Ca2Ge3O8 in #12, temperature: 300 / Boltzmann equation in the hybrid HSE06 / direction-averaged lattice thermal conductivity κ_lat at room temperature from the HSE06 phonon BTE: 7.53 W m-1 K-1 / HSE06-BTE phonon thermal conductivity at room temperature, minimised over all directions: 6.19 W m-1 K-1 / HSE06 Boltzmann-transport lattice thermal conductivity anisotropy (highest/lowest direction) at room temperature: 1.59 / phonon ⟨Γ/ω⟩ at room temperature (HSE06, BTE): 2.51 % / κC/(κP + κC) at room temperature (phonon BTE, HSE06): 6.48 %
Ba2LaMn2O7 (barium lanthanum manganese oxide) in #139 / r²SCAN / maximum magnetic moment on an individual atom: 2.93 μB / saturation magnetic polarisation Js: 0.00 T / Fermi-level spin polarization magnitude: 0.00 % / energy change from FM to the most stable non-FM ordering: -7 meV per magnetic atom
HgTeSe2 in #4, (100) surface plane / r2SCAN+rVV10 / E_surf: 0.30 J/m²
Pd-Ag-Sn compound Pd6Ag3Sn in #12 / r²SCAN / theoretical E_gap: 0.00 eV
Mg4Nb6O19 (magnesium niobium oxide) in #197 / HSE / theoretical E_gap: 3.84 eV
Ag3Ge (silver germanide) in #139 / Meep, on r2SCAN / wire-grid ER (193 nm): 11.3 dB / wire-grid pass-axis transmission (193 nm): 24 %
glaucochroite (CaMnSiO4) / r2SCAN+U / bulk modulus K: 110 GPa
ZnHfN2 in P3m1 / HSE / lattice thermal conductivity along the a axis at room temperature from the Boltzmann transport equation with HSE06: 10.59 W m-1 K-1 / lattice contribution to the thermal conductivity along b at room temperature (Boltzmann transport, HSE06 hybrid functional): 10.59 W m-1 K-1 / κL along c at room temperature (HSE06, phonon BTE): 9.11 W m-1 K-1 / mean free path above which phonons carry half of the heat at room temperature (Boltzmann transport, HSE06): 40.5 nm / average lattice thermal conductivity without isotope scattering at room temperature from the Boltzmann transport equation using HSE06: 10.24 W m-1 K-1 / HSE06-BTE ratio of four-phonon to total scattering for heat-conducting modes at room temperature: 8.1 %
HgNb2O6 (mercury niobium oxide) in #60 / HSE / theoretical E_gap: 2.96 eV
L21 Co2TiSi / r2SCAN, from the optical spectrum / ħω_p (Drude): 2.98 eV
Mg3MoN4 (magnesium molybdenum nitride) in #31 / Boltzmann equation in r2SCAN / fraction of the phonon thermal conductivity carried by interband tunneling at room temperature (r2SCAN BTE): 0.68 % / max/min LTC anisotropy at room temperature (DFT-r2SCAN + BTE): 1.27 / r2SCAN phonon thermal conductivity κph in the direction of poorest heat conduction at room temperature: 34.0 W m-1 K-1 / mean relative phonon linewidth at room temperature (BTE, r2SCAN): 0.66 % / κl,avg (300 K, phonon BTE, r2SCAN): 39.43 W m-1 K-1
Sr3Al3N5 (strontium aluminum nitride) in #2 / DD-RSH-CAM with spin-orbit coupling / theoretical E_gap: 3.93 eV